DFT results

Calculations on Ni2GeSi [Pmc2_1, #26] with r²SCAN yield an rms displacement of Ni along the a axis at 298 K of 0.078 Å, a root mean square displacement (RMSD) of Ni along the crystallographic b axis at 298 K of 0.068 Å, a root mean square atomic displacement (Ni, ∥ c, 298 K) of 0.067 Å, an rms displacement of Ge along the a axis at 298 K of 0.069 Å, a root mean square displacement (RMSD) of Ge along the crystallographic b axis at 298 K of 0.069 Å and a root mean square atomic displacement (Ge, ∥ c, 298 K) of 0.068 Å. Calculations on LiH2PO3 [Pna2_1, #33] with r²SCAN yield an rms displacement of P along the a axis at 298 K of 0.112 Å, a root mean square displacement (RMSD) of P along the crystallographic b axis at 298 K of 0.116 Å, a root mean square atomic displacement (P, ∥ c, 298 K) of 0.119 Å, an rms displacement of O along the a axis at 298 K of 0.132 Å, a root mean square displacement (RMSD) of O along the crystallographic b axis at 298 K of 0.145 Å and a root mean square atomic displacement (O, ∥ c, 298 K) of 0.139 Å. Calculations on Rb2NaRhCl6 [P-3m1, #164] with r²SCAN+rVV10 yield a root mean square atomic displacement (Rb, ∥ c, 298 K) of 0.210 Å, an rms vibrational amplitude of rubidium in a direction perpendicular to c at 298 K of 0.163 Å, a root mean square atomic displacement (Na, ∥ c, 298 K) of 0.158 Å, an rms vibrational amplitude of sodium in a direction perpendicular to c at 298 K of 0.169 Å, a root mean square atomic displacement (Rh, ∥ c, 298 K) of 0.158 Å and an rms vibrational amplitude of rhodium in a direction perpendicular to c at 298 K of 0.113 Å. With r²SCAN, we obtain for Rb2LiAsO4 [Cmc21] an rms displacement of As along the a axis at 298 K of 0.095 Å, a root mean square displacement (RMSD) of As along the crystallographic b axis at 298 K of 0.115 Å, a root mean square atomic displacement (As, ∥ c, 298 K) of 0.102 Å, an rms displacement of O along the a axis at 298 K of 0.135 Å, a root mean square displacement (RMSD) of O along the crystallographic b axis at 298 K of 0.148 Å and a root mean square atomic displacement (O, ∥ c, 298 K) of 0.135 Å.